compound & system & method & remark & result \\
\hline
ZnO & Ag$_{Zn}$-N$_{O}$ associate, charge 0, spin 1, about C1 symmetry, nucleus: Zn with 3 O at 1.95 to 1.98 Å and 1 N at 1.98 Å, 1.98 Å from the atom with the most spin & PBEsol on HSE06 geometries & the ground state is unsure; the isotropic part lacks core polarization & isotropic ⁶⁷Zn hyperfine coupling a -7.71 MHz; axial ⁶⁷Zn hyperfine coupling b (A∥ = a + 2b) 2.10 MHz \\
six-coordinated surface site of GaF$_{3}$(01$\bar{1}$2) & reaction Ga(acac)2* + F* → Ga vacancy + GaF(acac)2(g) at a top Ga atom (originally bonded to 6 F), 2.01 nm² cell & HSE06-D3(BJ)//r2SCAN+rVV10 & not checked against measurements; a state may be metastable & desorption energy of the etch product 4.45 eV \\
amorphous InGaZnO$_{4}$ generated with a cooling rate of 270 K/ps & H atom (of a hydroxyl; nearest O at 0.975 and 2.03 Å; its O has In at 2.10 Å (which has 5 O), Zn at 2.14 Å (4 O), Zn at 2.23 Å (4 O)) at interstitial H (charge +1; as a hydroxyl; nearest metals Zn at 2.3 Å, Zn at 2.6 Å, In at 2.7 Å, Ga at 2.7 Å and Zn at 2.7 Å) & LAK on r2SCAN geometries & such values missed their lab check, which had only other elements; a learned potential made the glass & quadrupole coupling C_Q of ²H 0.266 MHz; field-gradient asymmetry η 0.06 \\
freestanding ZrO$_{2}$ membrane with (001) faces and 6 cation layers, derived from the polar oIII polymorph (Pca2_1) & polar axis c, 1×2 cell, with 2 × (OH⁻ added on the positive face and H⁺ added on the negative face), doped with 2 Ga for Zr and 1 O vacancy per 53 Å² cell, dopants in the outermost cation layer at the polarization's positive face & PBEsol on r2SCAN+rVV10 geometries & not checked against measurements; includes a lasting rearrangement of the host & solution energy (taking up β-Ga2O3 and giving off monoclinic ZrO2) 0.141 eV per Ga \\